DFT results

Au3BeAl5 (Imm2) was studied in r²SCAN, where its density ρ equals 7.78 g/cm³, its energy relative to the most stable decomposition products equals 48 meV per atom, its energy of cohesion equals 3.93 eV atom⁻¹ and its DOS(E_F) equals 0.31 per eV per atom.
CoAl2 (Pnma) was studied in r²SCAN, where its density ρ equals 4.88 g/cm³, its energy relative to the most stable decomposition products equals 92 meV per atom, its energy of cohesion equals 4.31 eV atom⁻¹ and its DOS(E_F) equals 0.39 per eV per atom.
CuAuCrO5 (I4/mmm) was studied in r2SCAN+U, where its density ρ equals 5.74 g/cm³ and its energy relative to the most stable decomposition products equals 253 meV per atom.
Y2Zr2O7 (Amm2) was studied in r²SCAN, where its density ρ equals 5.58 g/cm³, its energy relative to the most stable decomposition products equals 113 meV per atom and its energy of cohesion equals 7.31 eV atom⁻¹.